DFT results

Q: What does DFT (r2SCAN) give for BeHfO₃ (R3̄c)?
A: The shear modulus of elasticity is 111 GPa and the Young's modulus is 285 GPa.

Task: estimate the DFT (PBE) result for GdZrN₂ (R3̄m).
Answer: shear modulus of elasticity 138.6 GPa and Young's modulus 337 GPa